DFT results

Crystal  Space group  System  Theory  Result
ZnO  P63mc  extrinsic stacking fault on (0001)  LDA on r²SCAN geometries  change in electron potential energy across the fault in the direction of the cation face -0.219 eV
gaseous Co(SiH3)(CO)3  -  name: tricarbonyl(silyl)cobalt  r²SCAN-D4//ωB97X-D3(BJ)  singlet–triplet electronic energy gap (E<sub>T</sub> − E<sub>S</sub>) 0.87 eV